{"compound": "SiCl2I_ads → SiCl2_ads + I_ads on silicon-terminated Mo5Si3(110)", "method": "rev-vdW-DF2", "remark": "the saddle is mainly another motion than the bond's breaking", "stretched Si-I bond length in the TS geometry (bond breaking) [angstrom]": 2.63, "ν‡ (magnitude of the imaginary frequency, fixed slab) [cm^-1]": 13, "Bader charge on the adsorbate in the transition state (net) [e]": -0.36, "zero-point energy correction to the forward activation energy [eV]": 0.01}
{"compound": "the reaction SiBrI2* → SiBrI* + I* on Mo/Si-terminated tetragonal MoSi2(110)", "method": "rev-vdW-DF2", "remark": "further bonds break past the saddle", "stretched Si-I bond length in the TS geometry (bond breaking) [angstrom]": 3.73, "ν‡ (magnitude of the imaginary frequency, fixed slab) [cm^-1]": 24, "Bader charge on the adsorbate in the transition state (net) [e]": -0.55, "zero-point energy correction to the forward activation energy [eV]": 0.00}
{"compound": "dissociation of adsorbed SiFI2 into adsorbed SiFI and I on the Si/Ti-terminated Ti5Si3(0001) surface", "method": "rev-vdW-DF2", "remark": "the program warned about an electronic state; the barrier may be far too high, as the path may not begin at the reactant's lowest pose", "stretched Si-I bond length in the TS geometry (bond breaking) [angstrom]": 3.05, "ν‡ (magnitude of the imaginary frequency, fixed slab) [cm^-1]": 28, "Bader charge on the adsorbate in the transition state (net) [e]": -0.95, "zero-point energy correction to the forward activation energy [eV]": -0.02}